Computed values

At the DFT (PBEsol) level, trigonal F$_{6}$InMnV in P312, #149 (remark: without LO-TO splitting) shows a highest zone-center phonon of 471 cm-1.
According to hybrid DFT (HSE06), trigonal AlAuBa$_{2}$ in P3m1, #156 has a density of states within about 0.2 eV of the Fermi level of 0.922 states/eV per atom and a mean Fermi velocity of 3.037 10⁵ m/s.
At the DFT (r2SCAN) level, monoclinic titanium monoboride (TiB) in P2$_{1}$/m, #11 shows a lattice constant a of 3.280 Å, a lattice constant b of 3.048 Å, a lattice constant c of 4.539 Å, a density of 4.604 g/cm³, a mean distance to the nearest neighbour of 2.085 Å and a mean distance from Ti to its 7 nearest neighbours of 2.381 Å. Measurements on TiB (orthorhombic, Pnma) find a density of 4.56 g/cm³ (theoretical (X-ray) density).
According to hybrid DFT (HSE06), monoclinic NiO$_{6}$Zn$_{5}$ in C2/m, #12 (+1.5% shear deformation between [100] and [010]) has a magnetic moment of 0.17 μB/atom.
According to DFT (r2SCAN), monoclinic AlB$_{2}$GaSb$_{4}$ in Cm, #8 has a lattice constant a of 13.27 Å, a lattice constant b of 3.999 Å, a lattice constant c of 7.092 Å, a density of 5.413 g/cm³, a mean distance to the nearest neighbour of 2.383 Å and a β of the conventional cell of 99.37 °.
According to rVV10, As2SSe2 in R-3m has a lowest optical phonon at the zone centre (negative if imaginary) of 38.22 cm⁻¹.
According to DFT (r2SCAN), NbRuSi in I4mm has a density of 8.550 g/cm³, a mean distance to the nearest neighbour of 2.539 Å, a lattice constant a of 2.922 Å, a lattice constant c of 10.10 Å and a mean distance from the Nb site to its 14 nearest neighbours of 2.887 Å.
At the SevenNet-0 (machine-learned potential) level, rhombohedral PdTeY$_{2}$ in R$\bar{3}$m, #166 (remark: without LO-TO splitting) shows a highest zone-center phonon of 125 cm-1.
According to DFT (PBEsol), Mg2NF in I41/amd (at 5 GPa) has a lowest optical phonon at the zone centre (negative if imaginary) of 117.7 cm⁻¹, a mean lattice thermal conductivity at 300 K of 17.62 W/(m K), a lattice thermal conductivity across the c axis at 300 K of 20.00 W/(m K), a lattice thermal conductivity along the c axis at 300 K of 12.88 W/(m K) and a mean lattice thermal conductivity at 300 K with a single isotope of each element of 18.04 W/(m K).
At the HSE06+D3 level, hexagonal AsClTe in P6$_{3}$mc, #186 shows a volume of 26.8 Å³/atom.
According to hybrid DFT (HSE06), cubic H$_{6}$MgNaRh in F$\bar{4}$3m, #216 has a calculated band gap of 4.01 eV.
At the BEEF-vdW level, rhombohedral CuRh in R$\bar{3}$m, #166 (cell parameters taken from PtCu) (remark: doubtful: the cells may be in different spin or electronic states, so their differences needn't come from the stated change) shows a density of states within about 0.2 eV of the Fermi level of 1.373 states/eV per atom, a mean Fermi velocity of 3.309 10⁵ m/s, a Drude plasma energy (mean over directions) of 6.307 eV, a Drude plasma energy (in the basal plane) of 6.799 eV, a Drude plasma energy (along c) of 5.183 eV and a resistivity times mean free path, ρλ (mean over directions) of 5.791 10⁻¹⁶ Ω m².
At the PET-MAD-S 1.6 (machine-learned potential) level, monoclinic AlAs$_{2}$Ga$_{2}$InN$_{2}$ in Pm, #6 shows a lowest optical phonon at the zone centre (negative if imaginary) of 64.61 cm⁻¹.
According to hybrid DFT (HSE06), rhombohedral Br$_{6}$In$_{2}$KY in R3, #146 has a volume of 39.4 Å³/atom.
According to MS-PBEl, cubic Cd$_{3}$Se$_{4}$Sn in Pm$\bar{3}$m, #221 has a formation energy of -0.41 eV/atom.
According to DFT (r2SCAN), trigonal Mg$_{2}$S$_{5}$TeZn$_{4}$ in P3, #143 has a calculated band gap of 2.86 eV.